First-principles data

## wurtzite GaN (P63mc), Co on Ga's site, charge +1, spin 5/2, about C3v symmetry, nucleus: Ga with 4 N at 1.94 to 1.99 Å, 3.2 Å from the atom with the most spin, mean of 3 alike
DFT-HSE06 results
remark: the isotropic part lacks core polarization
gallium-69 contact hyperfine constant: -2.12 MHz
⁶⁹Ga anisotropic hyperfine parameter b (A∥ = a + 2b): 1.48 MHz

## ZrN (Fm-3m), In diffusion via vacancies, N-site substitutional–vacancy pair, vacancy also on the N site
DFT-r2SCAN results
QB(In, TS) from Bader charge analysis: -1.47 e
magnetic moment of In at the transition state: 0 Bohr magnetons
relaxation volume ΔV_rel at the transition state: 30.0 Å^3
nearest indium-zirconium distance at the transition state: 2.50 Å
nearest indium-nitrogen distance at the transition state: 3.15 Å

## B transport along the Σ5 (001) twist grain boundary in fcc Ir
DFT-r2SCAN results
remark: this method missed its lab check; may depend on the cell's width
migration activation energy Em of the B interstitial along [310]: 1.71 eV

## N_O near the a-Al2O3/a-InGaZnO4 interface, distance to interface 2 = 2.7 Å, in a-InGaZnO4, nearest neighbors 1 × Ga, 2 × In, 1 × Zn
DFT-HSE06 results
remark: one site in one model; one charge is only metastable; the glass itself may hold the carrier; includes a wider rearrangement of the stack; this method missed its lab check; includes rebonding
mass-weighted displacement ΔQ between charge states +1 and 0: 21.7 amu^½ Å

## pristine (110) facet of Mo, ordered monolayer of the alcohol C8H18O (R-OH → RO* + ½ H2, R = octyl), molecules packed at 4.77 per nm², 1 to a cell
rev-vdW-DF2 results
remark: this kind of calculation missed its lab check; such changes were mostly too negative
change in work function after coating (Δφ): -2.10 eV

## SiF2N(CH3)2(ads) → N(CH3)2(ads) + SiF2(ads) on C54-TiSi2(131), Si/Ti-terminated, Miller indices referred to axes a < b < c
RPBE//rev-vdW-DF2 results
forward activation barrier from the adsorbed reactant: 0.44 eV

## Rh-site Ta at the [1-10] symmetric tilt Σ3 (111) grain boundary in CsCl-type RhAl, 0.61 nm² per solute atom
DFT-r2SCAN results
remark: not checked against measurements; the fracture surfaces are metastable
solute-induced change in the work of separation per solute atom in the Rice-Wang model, lowest-energy site on either fracture surface (negative = embrittling): -0.66 eV
work of separation with solute minus that without, per area (solute at the most stable site of either fracture surface): -0.17 J/m^2
solute segregation energy to the free surface of RhAl, substitutional bulk reference, most favourable site on either fracture surface (negative favours segregation): -2.39 eV

## amorphous In-Ga oxide (In:Ga = 2:1), O atom (bonded to 2 In and 2 Ga; 3.86 Å from the defect) at an O vacancy (charge +2; the missing O was bonded to 1 In and 2 Ga; nearest metals Ga at 2.1 Å, Ga at 2.2 Å, In at 2.3 Å, Ga at 3.2 Å and In at 3.5 Å)
LAK on r2SCAN geometries results
remark: such values missed their lab check; a learned potential made the glass
¹⁷O C_Q: -2.16 MHz